With RPBE//r²SCAN+rVV10, we obtain for the reaction C2H4(g) → C2H4* (addition to dangling bonds; one C atom bonds to each site) at two top atoms that face each other across a trough (bare Si and bare Si) on otherwise H-covered Si(110) (1.25 nm² cell) (remark: not checked against measurements) an energy change on going from the separated reactants to the product of -2.23 eV.
Calculations on an In atom (neighbours O at 2.10, 2.16, 2.17 and 2.36 Å; H at 1.85 Å; nearest metal Zn at 2.96 Å; 1.85 Å from the defect) at an O vacancy with one H 3.6 Å away (charge -1; as H on metal; the missing O was bonded to 3 In and 1 Zn; the metals nearest to the vacant site are In at 1.7 Å, In at 2.0 Å, In at 2.3 Å, In at 3.5 Å and In at 3.9 Å) in amorphous In-Ga-Zn-O (In:Ga:Zn = 10:1:1) with LAK ΔSCF on r²SCAN geometries (remark: not checked against measurements; a learned potential made the glass; it may ionize in a larger cell; metals trap two of the electrons, and in HSE06 such forms are almost never as stable as charge +1; without the cell's charged background, about 0.2 eV higher per unit of positive charge) yield a core-electron binding energy shift ΔCEBE of In 3d from the In mean in the defect-free film of 0.19 eV.
With HSE06 on r²SCAN geometries, we obtain for an In atom (bonded to 7 O at 2.08 to 2.62 Å) in a-InGaO (In:Ga = 1:2) (defect-free, melt-quenched sample 7) (remark: such values missed their lab check, which had only other elements; a learned potential made the glass) a quadrupole coupling constant C_Q of ¹¹⁵In of -274 MHz.
Calculations on the reaction OH* + H2O2 → OOH* + H2O (surface group's replacement) on hydroxylated α-Al2O3(0001), with 15.3 bridging OH per nm² (cell area 1.37 nm²) with r²SCAN+rVV10 (remark: the product isn't quite the equation's) yield a change in zero-point energy from isolated reactants to isolated products of -0.11 eV.
Calculations on an O atom (bonded to 4 Zn; 2.57 Å from the defect) at interstitial H (charge -1; as a hydroxyl; nearest metals Zn at 2.3 Å, Zn at 2.4 Å, Ga at 2.7 Å, Zn at 2.9 Å and Ga at 3.0 Å) in amorphous In-Ga-Zn oxide (In:Ga:Zn = 2:1:3) with HSE06 on r²SCAN geometries (remark: such values missed their lab check; a learned potential made the glass; it may ionize in a larger cell; metals trap two of the electrons, and in HSE06 such forms are almost never as stable as charge +1) yield an electric quadrupole coupling constant C_Q of the O-17 nucleus of 3.18 MHz.
With LC-ωPBE-D3(BJ)/SMD//B3LYP-D4 with no outer waters, we obtain for the aqueous conversion of [Ce(C6H4O2)2(OH)(H2O)]²⁻ (roughly trigonal prismatic, doublet, ligand bound by 4 phenolic O) to [Ce(C6H4O2)2(OH)(H2O)2]²⁻ (octahedral, doublet, ligand bound by 3 phenolic O) (balanced by liquid water; ligand, in any protonation state: catecholate) (remark: not checked against measurements) a standard ΔG at 25 °C of 16.9 kJ mol⁻¹.
With RPBE ΔSCF on r²SCAN+rVV10 geometries, we obtain for a surface Mo atom (bonded to 10 Mo, and to Cl and W of the adsorbate; 0.1 Å above the adsorbate-free surface's top heavy atom) beside intact adsorbed WOCl4 on pristine Mo(110) (adsorbate coverage of 0.89 per nm²) (remark: its lab check passed, but had no case like this; partly dissociated, with a bond stretched by over 18%; at best metastable, as a reacted form is lower) a Mo 3d5/2 binding energy (referenced to the Fermi level, calibrated to one measured line) of 227.68 eV and a Mo 3d5/2 CLS relative to the substrate component of -0.22 eV.
With ωB97M-V//r²SCAN+rVV10, we obtain for the etch reaction MnCl2(s) + NH3(g) → MnCl(NH2)(g) + HCl(g) of bulk MnCl2 (R-3m) (remark: only r2SCAN+rVV10 has a lab check's verdict) an overall reaction energy per removed atom of 3.81 eV.
Calculations on one Br atom on free-standing monolayer 1H-MoS2 with one S vacancy in the upper face with rev-vdW-DF2 on r²SCAN+rVV10 geometries (remark: r2SCAN+rVV10 missed the one such barrier measured; bonds of the sheet break open; partly strain, at r2SCAN+rVV10's lattice constant) yield an energy of the penetration transition state with respect to the isolated atom of 5.10 eV, an energy relative to ½ Br2 at the transition state for passing through of 6.34 eV and an energy relative to an adatom on the pristine sheet, at the transition state for passing through of 5.93 eV.
With PBEsol, we obtain for lithium and tantalum co-doped AlN, rocksalt phase, at 4.17% and 4.17% of the cation sites, respectively (relaxed lattice parameters and positions (zero stress), one Al44Li2Ta2N48 SQS, no configurational averaging) (remark: the same calculation in r2SCAN+rVV10 missed its lab check) an energy referenced to the wurtzite polymorph of 151.8 meV per formula unit.
With G0W0@ωB97X-D3(BJ)//ωB97X-D3(BJ), we obtain for gaseous WS3 (name: tungsten trisulfide) (remark: not checked against measurements) an ionization energy of occupied level 1, counted from the highest, degenerate levels grouped of 8.9 eV, an ionization energy of occupied level 2, counted from the highest, degenerate levels grouped of 9.9 eV, an ionization energy of occupied level 3, counted from the highest, degenerate levels grouped of 11.0 eV, an ionization energy of occupied level 4, counted from the highest, degenerate levels grouped of 11.6 eV, an ionization energy of occupied level 5, counted from the highest, degenerate levels grouped of 12.1 eV and an ionization energy of occupied level 6, counted from the highest, degenerate levels grouped of 12.1 eV.
Calculations on Al on the Sn site in rutile SnO2 (P4_2/mnm) (electrically neutral, paramagnetic with 1 unpaired e⁻) with PBEsol (remark: sensitive to a small gap between the defect's levels) yield a smallest eigenvalue of the on-site force-constant matrix of Al of 8.6 eV/Å², a middle eigenvalue of the on-site force-constant matrix of Al of 10.3 eV/Å² and an Al self-force constant along the stiffest principal axis of 14.9 eV/Å².
Calculations on a Ga atom (bonded to 4 O; to 5 O without the defect; 3.21 Å from the defect) at an O vacancy (charge +2; the missing O was bonded to 2 In, 1 Ga and 1 Zn; nearest metals Zn at 2.2 Å, In at 2.3 Å, In at 2.3 Å, Ga at 2.9 Å and Ga at 3.2 Å) in amorphous In-Ga-Zn-O (In:Ga:Zn = 1:3:2) with HSE06 on r²SCAN geometries (remark: such values missed their lab check; a learned potential made the glass) yield a gallium-71 quadrupolar coupling C_Q of 12.6 MHz.
With r²SCAN on HSE06 geometries, we obtain for Co on the B site in c-BN (charge 0, spin 1, about Cs symmetry, nucleus: B with 4 N at 1.53 to 1.58 Å, 2.6 Å from the atom with the most spin, mean of 2 alike) a net unpaired spin inside the atomic Voronoi polyhedron of 0.006 electrons.
Calculations on the gas-phase dissociative ionization e⁻ + ZrH(vinyl)3 → ZrH(vinyl)2 + C2H3⁺ + 2 e⁻ with PBE0-D3(BJ)//ωB97X-D3(BJ) (remark: not checked against measurements) yield a thermodynamic energy threshold E_thr at 0 K of 12.07 eV.
With HSE06, we obtain for Cd on the In site in bixbyite In2O3 (6-coordinate In site, mean In–O bond length 2.19 Å, spin-only moments 1 μB (charge 0) and 0 μB (charge -1)) (remark: such energies were too low in their lab check) a vertical photoluminescence energy for electron capture at charge 0 of 1.09 eV and a vertical optical ionization energy, electron to the conduction band, initial charge state -1 of 2.28 eV.
Calculations on Ge(OH)3–OGe(OH)3 + H2O (aqueous Ge–O cleavage, GeO2 cluster model) (neat H₂O, associative path, 4 added explicit H₂O) with PBE0-D3(BJ)/SMD//B3LYP-D4 (remark: this method missed its lab check; the change with temperature is unreliable) yield a log10 of the per-bond transition state theory rate in s⁻¹ at 80 °C in pure H2O of 3.7 and a log10 of the per-bond transition state theory rate in s⁻¹ at 160 °C in pure H2O of 3.0.
With r²SCAN+rVV10, we obtain for a single Ag adatom on Ru(0001) under 1.5% of biaxial tension (remark: the program warned about an electronic state) an adatom–Ru bond length (shortest) at the lowest-barrier diffusion transition state of 2.66 Å, a transition-state height above the clean surface's topmost atom, for the lowest-barrier hop of 2.24 Å, a Bader charge at the transition state of the lowest-barrier hop of 0.03 e and a size of the adatom's Hirshfeld spin moment at the activated state of the easiest hop of 0.00 μ_B.
With LAK on r²SCAN geometries, we obtain for an In atom (bonded to 6 O; 3.11 Å from the defect) at interstitial H (charge -1; as H on metal; nearest metals In at 1.7 Å, In at 2.5 Å, In at 3.1 Å, In at 3.3 Å and In at 3.4 Å) in a-InZnO (In:Zn = 5:1) (remark: such values missed their lab check, which had only other elements; a learned potential made the glass; usually not the lowest form at this charge; includes a lasting rearrangement of the glass) a quadrupole coupling constant C_Q of ¹¹⁵In of -333 MHz.
Calculations on H at an interstitial site in ZnTe (spin-polarized, total moment 0 μB at charge state +1 and 1 μB at charge state 0) with HISS + one-dimensional multiphonon theory with HSE06 coupling (remark: one charge is never the lowest (negative U); from an extrapolated curve; such values missed their lab check badly, and real capture can be far faster) yield an electron trapping cross-section at room temperature, direct multiphonon mechanism, trap charge +1 before capture of 1.1e-13 cm².
With DD-r²SCAN + one-dimensional multiphonon theory with HSE06 coupling, we obtain for interstitial C in monoclinic ZrO2 (P21/c) (net spin 1 μB at charge -1 and 0 μB at charge -2, in a metastable form at charge -1) (remark: one charge is never the lowest (negative U); depends on where the coupling is taken; such values missed their lab check badly, and real capture can be far faster) an electron trapping cross-section at room temperature, direct multiphonon mechanism, trap charge -1 before capture of 5e-20 cm².
Calculations on a Zn atom (with a share of the trapped electrons; neighbours O at 1.93, 1.99 and 2.00 Å; nearest metal Zn at 2.43 Å; 2.31 Å from the defect) at interstitial H (charge -1; as a hydroxyl; nearest metals Zn at 2.0 Å, Zn at 2.3 Å, Zn at 2.5 Å, Zn at 2.5 Å and Zn at 2.8 Å) in a-InZnO (In:Zn = 1:5) with LAK ΔSCF on r²SCAN geometries (remark: not checked against measurements; a learned potential made the glass; it may ionize in a larger cell; metals trap two of the electrons, and in HSE06 such forms are almost never as stable as charge +1; without the cell's charged background, about 0.2 eV higher per unit of positive charge) yield a core-electron binding energy shift ΔCEBE of Zn 2p from the Zn mean in the defect-free film of -0.30 eV.
Calculations on a free-standing 1.13 nm thick (112) film of NbAs (I41md) (10 atomic layers, unlike faces with the top one Nb-terminated, with 3.2 N atoms/nm² adsorbed in an ordered layer on the top face) with r2SCAN (remark: magnetic here, unlike the bulk, perhaps spuriously; functionals differ widely on its moments) yield a DOS(EF) normalised by the number of atoms in the conductor of 0.290 states/(eV atom).
Calculations on gaseous Co(iPr-amd)2⁺ (triplet, cation of: bis(N,N'-diisopropylacetamidinato)cobalt) with ωB97M-V//ωB97X-D3(BJ) yield an electronic energy of the quintet relative to the triplet of 0.18 eV.